Calculated properties

Task: estimate the HSE06 hybrid DFT result for an As dangling bond (backed by two Ga) with Se in place of the As near the interface of Al2O3 on As-terminated GaAs(001) (0.7 Å into the GaAs from interface 1, the upper As-terminated (001) face of GaAs against Al2O3) (remark: one site in one model).
Answer: net spin moment (charge state +1) 1 μB, length of the Se atom's shortest bond, to Ga (charge state +1) 2.419 Å, intrinsic atomic orbital (IAO) charge of the Se atom (charge state +1) -0.30 e and largest Hirshfeld spin of one atom, on As (charge state +1) 0.65 μB

Task: estimate the rev-vdW-DF2//r2SCAN+rVV10 result for the reaction Mg* + F* + Htfac(g) → Mg(tfac)* + HF(g) (tfac = trifluoroacetylacetonate) at a top Mg atom (originally bonded to 5 F) on MgF2 (110) (surface unit cell of 1.58 nm²) (remark: not checked against measurements).
Answer: reaction energy of the ligand's uptake -0.34 eV

Task: estimate the DD-RSH-CAM result for As on Mo's site in 2H-MoS2 in P63/mmc (remark: this method missed its lab check).
Answer: lowest stable charge -1 e

Task: estimate the PBEsol ΔSCF on r2SCAN+rVV10 geometries result for an N atom (in C8H21N2Si; bonded to 2 C and Si) of reacted SiH2(NEt2)2 (split into C8H21N2Si (on Cu and O) and H (on Cu)) on bare Cu2O(111) (coverage 0.81 per nm²) (remark: not checked against measurements; another termination may be more stable; the surface is metastable, as it has a lower form; includes a rearrangement of the slab; other products may be lower).
Answer: core-level N 1s binding-energy shift (relative to N bonded to 2 C and Si in gaseous SiH2(NEt2)2) 0.30 eV

Q: What does ωB97M-V/SMD//B3LYP-D4 give for the first TS of acid hydrolysis of the Ge–O bond of Ge(OH)–OGeOH (GeO cluster model) with H3O⁺ in aqueous solution (3 further explicit waters, etchant at 1 mol/L, associative path; at this point: Ge-O forms)?
A: The Ge-O Wiberg bond order (bond to the leaving group) is 0.84, the intrinsic atomic orbital charge on the central Ge is 0.96 e, the intrinsic atomic orbital charge on the leaving O is -0.88 e and the Ge-O Wiberg bond order (forming bond) is 0.04.

Q: What does ωB97M-V//r2SCAN+rVV10 give for the reaction Ga(SCH3)3* + 3 H* (on O) → Ga vacancy holding 3 H + Ga(SCH3)3(g) at a top Ga atom (originally bonded to 3 O) on Ga2O3(010) (β phase, bare surface) (surface unit cell of 1.37 nm²) (remark: not checked against measurements; a state may be metastable; the surface is metastable, as it has a lower form)?
A: The desorption energy of the etch product is 4.16 eV.

Task: estimate the HSE06 hybrid DFT result for P on Te's site in rhombohedral Bi2Te3 in R-3m (on the 6c site with 3 Bi + 2 Te neighbours at a mean 3.36 Å) (remark: this method missed its lab check).
Answer: highest stable charge 0.00 e and lowest stable charge -1 e

Task: estimate the rev-vdW-DF2//r2SCAN+rVV10 result for EtSH adsorbed on fluorinated bixbyite In2O3(111), with 10.1 F per nm² (intact molecule, surface coverage 0.56 nm^-2) (remark: not checked against measurements; one of several forms of this termination).
Answer: adsorption energy (negative if bound) -1.19 eV

Task: estimate the DD-PBE0 on HSE06 geometries result for a fluorine-on-carbon substitution neighboring a vanadium-on-silicon substitution in 4H-CSi in No. 186 (4H polytype, charge +3, spin 1/2, on the quasi-cubic site of C and the quasi-cubic site of Si, about C1 symmetry, nucleus: F with 1 Si at 1.82 Å, part of the defect, 2.82 Å from the atom with the most spin).
Answer: net spin on the atom (in its Voronoi cell) 0.003 electrons

Task: estimate the r2SCAN+rVV10 result for pyridine adsorbed on hydroxylated monoclinic ZrO2(001), with 7.5 bridging OH per nm² (coverage 0.93 per nm², intact).
Answer: deformation energy of the surface 0.43 eV, deformation energy of the adsorbate 0.02 eV, interaction energy of the deformed adsorbate and surface -1.52 eV and nonlocal dispersion term of the adsorption energy -0.40 eV

Task: estimate the HSE06 on r2SCAN geometries result for an O atom (bonded to 2 In and 2 Zn; 2.98 Å from the defect) at interstitial H (charge -1; as H on metal; nearest metals Zn at 1.6 Å, In at 2.3 Å, In at 2.6 Å, Zn at 3.7 Å and Ga at 3.7 Å) in amorphous 3:1:1 indium-gallium-zinc oxide (remark: such values missed their lab check; a learned potential made the glass; usually not the lowest form at this charge; includes a lasting rearrangement of the glass).
Answer: quadrupole coupling C_Q of ¹⁷O 2.72 MHz

Task: estimate the HISS result for the (Li_Zn + N_O) complex in InGaZnO4 (indium gallium zinc oxide) in No. 10 (cation-ordered structure, O site coordinated by 2 Ga + 2 Zn, average distance 2.03 Å, total magnetic moment 2 μB for q = +2 and 1 μB for q = +1, metastable configuration for q = +2) (remark: one charge is never the lowest (negative U); such values missed their lab check).
Answer: vertical emission energy if radiative (electron capture at charge +2) 0.89 eV and vertical photoionization energy (hole release from charge +2) 3.16 eV

Q: What does RPBE on rescaled r2SCAN geometries give for the Si_Al–F_Al pair (with F off-center) in Al in No. 225 (3.27 Å pair in a 108-site cell, parent sites 3.99 Å apart, 2 host atoms common to both first shells, F–Al coordination number 3) (remark: the same calculation in r2SCAN missed its lab check on indium's pairs in Cu and Ag; may include binding to the vacancy beside F)?
A: The binding energy (positive if they attract) is 0.003 eV.

Task: estimate the ωB97M-V/C-PCM//B3LYP-D4 result for the aqueous cleavage of the Si-H bond of SiF3-H by water (helped by H3PO4) (3 further explicit waters, etchant at 1 mol/L, associative path) (remark: this method missed its lab check).
Answer: Gibbs energy of the reactant complex relative to the separated reactants (25 °C) 36.7 kJ/mol, Gibbs energy of the first transition state relative to the separated reactants (Si-O forms and H transfer, 25 °C) 55.5 kJ/mol, Gibbs energy of the intermediate relative to the separated reactants (adduct, 25 °C) 14.2 kJ/mol, Gibbs energy of the second transition state relative to the separated reactants (Si-H breaks and H transfer, 25 °C) 70.9 kJ/mol and Gibbs energy of the product complex relative to the separated reactants (25 °C) -58.7 kJ/mol

Q: What does r2SCAN meta-GGA give for Al diffusion along the Σ5(310)[001] symmetric tilt GB in bcc Mo (remark: this method missed its lab check)?
A: The activation energy including any defect formation (along [001]) is 2.76 eV, the activation energy including any defect formation (along [1-30]) is 2.76 eV, the activation energy in the easiest direction minus the bulk's is -1.68 eV and the activation energy in the easiest direction minus the bulk's, plus the segregation energy is -1.82 eV.

Task: estimate the HISS + transition-state theory with a kT/h prefactor result for a Ge dangling bond (backed by two Ge and one O) near the interface of SiO2 on Ge(001) (0.6 Å into the Ge from interface 1, total charge 0, reaction: Ge• + NH3 → Ge-NH2 + H) (remark: one path at one site in one model; the bonds that change differ from those named; the released atom ends up bonded, not free; not checked against measurements).
Answer: log10 of the zero-point-corrected reverse rate per second (at 125 °C) 9.3 and log10 of the zero-point-corrected reverse rate per second (at 400 °C) 11.0

Q: What does r2SCAN+rVV10 give for Pd_2 on F-terminated TiN(111), F filling every site of the next N layer (lowest-energy isomer identified, without surface reaction) (remark: this method missed its lab check; rests on an intact structure that is metastable against reacting with the surface; an idealized termination)?
A: The binding energy per atom against isolated adatoms (positive if bound) is -0.07 eV, the energy to detach one atom as an isolated adatom is -0.14 eV and the binding energy per atom against free atoms (positive if bound) is 1.03 eV.

Task: estimate the HSE06 hybrid DFT result for the (Ge_La + v_La) complex in A-La2O3 (charge -1, spin 1/2, about C1 symmetry, nucleus: La with 7 O at 2.33 to 2.73 Å, 2.59 Å from the atom with the most spin) (remark: this charge is never the stable one).
Answer: net spin on the atom (in its Voronoi cell) 0.011 electrons, net s spin on the atom (in its PAW sphere) 0.001 electrons, net p spin on the atom (in its PAW sphere) 0.009 electrons, net d spin on the atom (in its PAW sphere) -0.002 electrons and net f spin on the atom (in its PAW sphere) 0.003 electrons

Q: What does LAK on r2SCAN geometries give for an O atom (bonded to 1 Ga and 2 Zn; 3.40 Å from the defect) at interstitial H (charge +1; as a hydroxyl; nearest metals Zn at 2.4 Å, Zn at 2.5 Å, Zn at 2.5 Å, Zn at 2.7 Å and In at 3.2 Å) in amorphous 1:1:4 indium-gallium-zinc oxide (remark: such values missed their lab check; a learned potential made the glass; the sign means little, as η is near 1)?
A: The quadrupole coupling C_Q of ¹⁷O is 5.33 MHz.

Task: estimate the HSE06 hybrid DFT result for In substituting for Hf near the a-HfO2/a-InGa3Zn2O8 interface (z = 1.5 Å into a-HfO2 (z = 0 at interface 1), bonding neighbors: 5 O) (remark: one site in one model; the glass itself may hold the carrier; this method missed its lab check).
Answer: transition level above valence band of amorphous InGa3Zn2O8 (0/-1) 0.73 eV, transition level below conduction band of amorphous InGa3Zn2O8 (0/-1) 2.13 eV, transition level above valence band of amorphous HfO2 (0/-1) 0.18 eV and transition level below conduction band of amorphous HfO2 (0/-1) 5.37 eV

Task: estimate the HSE06 hybrid DFT result for an adatom of Au on free-standing monolayer BiOCl (remark: the same atoms are lower as another defect; such values missed their lab check).
Answer: transition level above valence band (+1/-1) 3.02 eV, transition level below conduction band (+1/-1) 0.75 eV and transition level relative to the vacuum level (+1/-1) -5.15 eV

Task: estimate the unimolecular rate theory on CCSD(T)//PBE0-D3(BJ) result for gaseous NiO (10 Pa diluted in 100 Pa N2) (remark: the same calculation in ωB97M-V missed its lab check on main-group rates; a large T1 diagnostic; the program warned about an electronic state; a ground state's spin is unsure).
Answer: log10 of an upper bound on the total one-step unimolecular decomposition rate in s⁻¹ (100 °C) -46.8, log10 of an upper bound on the total one-step unimolecular decomposition rate in s⁻¹ (200 °C) -35.5, log10 of an upper bound on the total one-step unimolecular decomposition rate in s⁻¹ (300 °C) -28.1 and log10 of an upper bound on the total one-step unimolecular decomposition rate in s⁻¹ (400 °C) -22.9

Task: estimate the DD-PBE0 on HSE06 geometries result for the W_Hf defect in HfO2 (hafnium oxide) in No. 29 (charge -3, spin 1/2, about C1 symmetry, nucleus: W with 5 O at 2.03 to 2.32 Å and 1 Hf at 2.92 Å, part of the defect and with the most spin) (remark: transition-metal guests' couplings missed their lab check; the electron may be partly the host's own; the orbital term is left out, and may be large; the isotropic part lacks core polarization).
Answer: axial ¹⁸³W hyperfine coupling b (A∥ = a + 2b) -24.4 MHz

Q: What does ωB97X-D3(BJ) give for the gas-phase reaction between TiBr4 and GeH2 yielding the insertion product Ti(GeH2Br)Br3 (remark: the bond is only partly broken in the product)?
A: The reaction entropy at 298 K and 1 bar is -142.8 J/(mol K) and the zero-point contribution to the reaction enthalpy is 12.8 kJ/mol.